Simulation summary

With DFT-PBEsol, we obtain for lutetium-doped Al0.75Sc0.25N, hexagonal BN-like polymorph with planarity enforced, 12.5% cation-site doping (cell and ions relaxed to zero stress, single Al30Sc12Lu6N48 SQS cell) (remark: not checked against measurements) an energy referenced to the wurtzite polymorph of 60.0 meV per formula unit.
Calculations on zinc blende Al0.67Sc0.33N with Y on 16.7% of the cation sites (stress-free, one quasi-random Al24Sc16Y8N48 cell) with r2SCAN+rVV10 (remark: not checked against measurements) yield an energy referenced to the wurtzite polymorph of 157.0 meV per formula unit.
With DFT (LDA), we obtain for zinc-blende Al0.67Sc0.33N doped with 6.25% Zn on the cation sublattice and compensated by 2.08% vacancies on the N sublattice (cell and ions relaxed to zero stress, single Al29Sc16Zn3N47 SQS cell) (remark: not checked against measurements) an energy referenced to the wurtzite polymorph of 109.9 meV per formula unit.
With HSE06 on r2SCAN+rVV10 geometries, we obtain for vacancy-compensated ZB AlN (2.08% of cation sites and 2.08% of N sites vacant) (no external stress, supercell composition Al47N47) (remark: not checked against measurements) an energy referenced to the wurtzite polymorph of 68.4 meV per formula unit.
With DFT (LDA), we obtain for zinc blende Zn0.67Mg0.33O doped with 8.33% Sr on the cation sites (cell and ions relaxed to zero stress, single Zn28Mg16Sr4O48 SQS cell) (remark: not checked against measurements) an energy referenced to the wurtzite polymorph of 22.4 meV per formula unit.
Calculations on zinc blende GaN co-doped with 12.5% Zn and 12.5% Ti on the cation sites (cell and ions relaxed to zero stress, single Ga36Zn6Ti6N48 SQS cell) with HSE06 on r2SCAN+rVV10 geometries (remark: not checked against measurements) yield an energy referenced to the wurtzite polymorph of -4.4 meV per formula unit.
Calculations on zinc blende Al0.75Sc0.25N doped with 4.17% La on the cation sites (cell and ions relaxed to zero stress, single Al34Sc12La2N48 SQS cell) with DFT-PBEsol (remark: not checked against measurements) yield an energy referenced to the wurtzite polymorph of 104.9 meV per formula unit.
Calculations on B1-phase GaN with Ca occupying 25% and Ta occupying 12.5% of cation sites (cell and ions relaxed to zero stress, single Ga30Ca12Ta6N48 SQS cell) with HSE06 on r2SCAN+rVV10 geometries (remark: the same calculation in r2SCAN+rVV10 missed its lab check) yield an energy referenced to the wurtzite polymorph of 315.2 meV per formula unit.